When a substitutional zinc impurity on a host site 2.3 Å below the stepped (321) face of molybdenum is calculated with RPBE on rescaled rev-vdW-DF2 geometries (remark: the same calculation in rev-vdW-DF2 missed its lab check on pure metals), the substitution energy of Zn for Mo relative to bulk Zn and bulk Mo is 0.70 eV and the E_segr from a like site at 4.0 Å depth to this site (negative if exothermic) is 0.13 eV.